We ran HSE06 hybrid DFT on LaZrP2 [R-3m] and found that its theoretical band-gap energy is 0.00 eV.
We ran HSEsol on CuPN2 [I-42d] and found that its E_onset (α = 10 μm⁻¹) is 4.639 eV, its 589 nm reflectivity is 16.00 %, its refractive index at 589 nm is 2.333, its extinction coefficient at 589 nm is 0.000, its refractive index at 193 nm is 2.585 and its extinction coefficient at 193 nm is 0.955.